{"formula": "diamond cubic Si", "sg": "Fd-3m", "case": "Ge on Si's site next to N on Si's site, charge 0, spin 1/2, about C3v symmetry, nucleus: Si with 4 Si at 2.35 Å, 3.77 Å from the atom with the most spin, mean of 3 alike", "xc": "r2SCAN on HSE06 geometries", "remark": "sensitive to the k-mesh; the isotropic part lacks core polarization", "A_iso(²⁹Si) [MHz]": -30.8, "²⁹Si dipolar hyperfine coupling T (A∥ = a_iso + 2T) [MHz]": -3.86}
{"formula": "N(CH3)2 adsorbed on Si-terminated tetragonal MoSi2(112) precovered with 14.5 Si per nm²", "case": "1.65 nm² cell", "xc": "rev-vdW-DF2", "remark": "this method missed its lab check on clean surfaces; the surface itself rearranges; the search may have missed a lower arrangement of the layer; the clean surface's cell may differ in width", "ΔE_ads relative to the clean surface (positive = weaker adsorption) [eV]": -0.01}
{"formula": "gaseous C2F3Cl", "case": "name: chlorotrifluoroethylene", "xc": "ωB97M-V//ωB97X-D3(BJ)", "chlorine 3p content of the orbital containing the added electron in the relaxed negative ion [%]": 40, "carbon 2p content of the orbital containing the added electron in the relaxed negative ion [%]": 31, "carbon 2s content of the orbital containing the added electron in the relaxed negative ion [%]": 16, "fluorine 2p content of the orbital containing the added electron in the relaxed negative ion [%]": 8, "proportion of the additional electron's orbital in the relaxed negative ion not described by the free atoms' occupied shells [%]": 5, "r_rms of the extra electron's orbital in the relaxed anion [Å]": 1.8}
{"formula": "an O vacancy in amorphous InGaZnO4 (cooled at 3 K/ps)", "case": "168-atom sample no. 1, Fermi level at the conduction band minimum, against ½O2", "xc": "HSE06 hybrid DFT", "remark": "a learned potential made the glass; not checked against measurements; corrected for the glass's own relaxation", "min. E_f over sites (charge state +2) [eV]": 2.18}
{"formula": "gas-phase reaction InH2(iPr) → InH + C3H8", "xc": "transition-state theory on ωB97M(2)//ωB97M-V", "remark": "not checked against measurements; a structure keeps a stray imaginary mode; a lower saddle may have been missed", "log10 k∞ (s⁻¹) at 200 °C": -12.5, "log10 k∞ (s⁻¹) at 300 °C": -8.0, "log10 k∞ (s⁻¹) at 400 °C": -4.8}
{"formula": "SiH3 adsorbed on the Cl-precovered Si-terminated C54-TiSi2(111) surface (7.3 Cl/nm²)", "case": "A = 1.36 nm²", "xc": "rev-vdW-DF2", "remark": "the surface itself rearranges; the layer rearranges into a lower form than its reference; an adsorbed state may be short-lived; the layer has a lower arrangement that the search missed; may include a further rebuilding of the surface", "Bader charge on the adsorbate (net) [e]": 0.18, "ΔWF on adsorption [eV]": -0.13, "highest harmonic vibrational frequency of the adsorbate [1/cm]": 2167}
{"formula": "single H trapped at an O vacancy in amorphous Ga–Zn–O with an Ga:Zn cation ratio of 1:1", "case": "average over sites, Fermi energy at the conduction band bottom, with respect to ½O2 and ½H2", "xc": "HSE06 (relaxed in HSE06)", "remark": "a learned potential made the glass; not checked against measurements", "formation energy in charge state +1 [eV]": 3.93}
{"formula": "elementary step MoO2Br2* → MoO2Br* + Br* on NH-covered Mo(110) with 10.7 preadsorbed NH per nm²", "case": "A = 1.12 nm²", "xc": "harmonic transition-state theory on optB88-vdW//rev-vdW-DF2", "remark": "the same calculation in rev-vdW-DF2 missed its lab check on clean surfaces' barriers; the barrier may be far too high, as the path may not begin at the reactant's lowest pose; the saddle has no imaginary mode on a rigid slab; the layer rearranges into a higher form than its reference, and a lower one may exist; may be too fast, as any rise to the separated fragments isn't counted", "log10 of the unblocked reaction probability per gas-surface encounter at 300 °C (no blocking by the layer)": 0.0}
{"formula": "gaseous ZrCl2(NEt2)⁻", "case": "singlet, anion of: dichloro(diethylamido)zirconium", "xc": "ωB97M-V//ωB97X-D3(BJ)", "triplet energy relative to the singlet (without ZPE) [eV]": 0.23}
{"formula": "adsorbate-free amorphous Al2O3", "case": "MoF6 adsorbed, supercell area of 1.11 nm²", "xc": "optB88-vdW//r2SCAN+rVV10", "remark": "not checked against measurements; one patch of a glass that a learned potential made; the adsorbed molecule has a nearly broken bond", "adsorption energy for molecular (undissociated) adsorption, negative if favourable [eV]": -2.32}
{"formula": "an isolated pair of neutral S and V atoms", "case": "lowest electronic state found, relative to the separate atoms", "xc": "scalar-relativistic ωB97M-V", "remark": "not checked against measurements", "pair interaction energy at an interatomic distance of 0.5 Å [eV]": 792.7, "pair interaction energy at an interatomic distance of 0.6 Å [eV]": 471.7, "pair interaction energy at an interatomic distance of 0.7 Å [eV]": 295.6, "pair interaction energy at an interatomic distance of 0.8 Å [eV]": 180.0, "pair interaction energy at an interatomic distance of 0.9 Å [eV]": 107.9, "pair interaction energy at an interatomic distance of 1 Å [eV]": 66.01}
{"formula": "a free-standing (100) film of 3 cation layers cut from antipolar orthorhombic (Pbca) Hf0.5Zr0.5O2", "case": "indexed on a 10.0 × 5.2 × 5.1 Å cell, Hf and Zr in alternate planes, bare", "xc": "one-shot HSE06 on r2SCAN+rVV10 orbitals and geometries", "remark": "not checked against measurements; it may have no barrier to the lower form; only metastable; the k-mesh can miss a band edge", "ionisation potential referenced to the higher of the two faces' vacuum levels [eV]": 8.10, "lower of the two faces' vacuum levels minus the valence band edge energy [eV]": 7.89, "depth of the conduction band minimum below the higher of the two surface vacuum levels [eV]": 3.02, "electron affinity Eea of the termination with the lower vacuum energy [eV]": 2.81, "calculated energy band gap (counting any surface states) [eV]": 5.08}